Calculated properties

formula, space group, case, method, result
WHfMo2S8, "P-6m2, no. 187", -, LDA (VWN), DOS within ~0.4 eV of EF 0.110 states/eV per atom
RuCo2PtSi8, R3m, -, DFT-PBE, DOS within ~0.4 eV of EF 0.346 states/eV per atom
Nb4V2C3N3, "P3m1, no. 156", +3% biaxial strain in the (11-20) plane, DFT-PBEsol, "DOS within ~0.4 eV of EF 0.525 states/eV per atom; strain energy 27.89 meV/atom; average in-plane normal stress (+ tensile, − compressive) 13.04 GPa"
Ta5Nb3C8, "R3m, no. 160", -, DFT-PBE, DOS within ~0.4 eV of EF 0.342 states/eV per atom
TiTaNbCo9, "P4mm, no. 99", +2.4% biaxial strain in the (001) plane, DFT-PBE, DOS within ~0.4 eV of EF 1.166 states/eV per atom
HfNbTi2O8, "Pmmm, no. 47", -3.6% biaxial strain in the (001) plane, DFT-r2SCAN, "DOS within ~0.4 eV of EF 0.329 states/eV per atom; strain energy 62.02 meV/atom; average in-plane normal stress (+ tensile, − compressive) -25.86 GPa"
Ta2TiIrO8, "Imm2, no. 44", -, DFT-PBE, DOS within ~0.4 eV of EF 0.200 states/eV per atom
Ti3MoAl8, Amm2, +1.5% uniaxial strain along [100], DFT (LDA), DOS within ~0.4 eV of EF 0.580 states/eV per atom